{"formula": "a-In-Zn-O (cation ratio In:Zn = 1:5)", "case": "Zn atom (bonded to 4 O; 3.84 Å from the defect) at an O vacancy (charge 0; the missing O was bonded to 4 Zn; nearest metals Zn at 1.7 Å, Zn at 1.7 Å, Zn at 1.8 Å, Zn at 2.4 Å and Zn at 3.2 Å)", "xc": "r²SCAN", "remark": "not checked against measurements; a learned potential made the glass; with the core hole its sign may differ", "initial-state Zn 1s core-level shift (CLS) from the mean Zn binding energy in the defect-free film [eV]": 0.19, "Zn 1s binding energy shift without final-state effects, relative to the same atom in the absence of the defect [eV]": 0.03}
{"formula": "amorphous Ga-Zn oxide (Ga:Zn = 1:2)", "case": "Zn atom (bonded to 4 O; 3.48 Å from the defect) at an O vacancy holding one H (charge -1; as H on metal; the missing O was bonded to 1 Ga and 3 Zn; nearest metals Zn at 1.8 Å, Zn at 1.9 Å, Ga at 2.3 Å, Zn at 2.4 Å and Zn at 3.3 Å)", "xc": "r²SCAN", "remark": "not checked against measurements; a learned potential made the glass; metals trap two of the electrons, and in HSE06 such forms are almost never as stable as charge +1; includes a lasting rearrangement of the glass; without the cell's charged background, about 0.2 eV higher per unit of positive charge; with the core hole its sign may differ", "initial-state Zn 1s core-level shift (CLS) from the mean Zn binding energy in the defect-free film [eV]": -0.10, "Zn 1s binding energy shift without final-state effects, relative to the same atom in the absence of the defect [eV]": -0.19}